Simulation summary

crystal; symmetry; case; theory; distance from Te to its farthest first-shell neighbor [Å]; average transverse strain [%]
W4SeTe7; Pm; +2.4% uniaxial deformation along [100]; r2SCAN+rVV10; 2.763; -0.464